{"formula": "zinc-blende GeSi", "case": "W dopant on a Ge site", "xc": "r²SCAN", "dNN(W–Si) at q = 0 [Å]": 2.44, "tungsten displacement from the lattice site in the 0 charge state [Å]": 0.09, "dNN(W–Si) at q = -1 [Å]": 2.39, "tungsten displacement from the lattice site in the -1 charge state [Å]": 0.05}
{"formula": "diamond cubic Si", "sg": "Fd-3m, No. 227", "case": "substitutional W impurity", "xc": "HSE06", "dNN(W–Si) at q = -1 [Å]": 2.39, "tungsten displacement from the lattice site in the -1 charge state [Å]": 0.06}